First-principles data

The (001) surface of Ba3SnO4 (Pnma, #62) was studied in DFT-r2SCAN, where its γ_surf equals 0.60 J/m^2.
Within DFT-r2SCAN, the (100) surface of Al4SnO7 (Pmn2_1, #31) is found to have a γ_surf of 1.05 J/m^2.
Within DFT-r2SCAN, the (012) surface of Mg4ZrTi5O16 (P1, #1) is found to have a γ_surf of 1.25 J/m^2.
Within DFT-r2SCAN, the (111) surface of Ho3Cu7Si4 (C2/m) is found to have a γ_surf of 1.56 J/m^2.